We ran rev-vdW-DF2 on HfZrTiVTe8 [Cm] and found that its atomic volume is 27.6 Å^3/atom. We ran PET-OMAD-S (machine-learned potential) on SrCuBi [P-6m2, no. 187] and found that its atomic volume is 27.3 Å^3/atom.